First-principles data

- PdZnInGa [#107]: r2SCAN meta-GGA mean interband ε2 from 800 to 2500 nm 41
- Ni2CoTe3 [#11]: r2SCAN+rVV10 mean Bader charge (Ni) 0.00 e, mean Bader charge (Co) 0.32 e, mean Bader charge (Te) -0.11 e
- Tl2Sr2US6 [#12]: r2SCAN+rVV10 shifted to the HSE06 gap calculated onset above band gap 0.44 eV, onset of direct absorption at 10 per μm 2.90 eV, direct absorption at 589 nm 0.00 per μm, efficiency of an ideal solar cell 0.5 μm thick by direct absorption 8.7 %
- BaPtGaSn2 [#107]: r2SCAN meta-GGA formation energy -0.7 eV per atom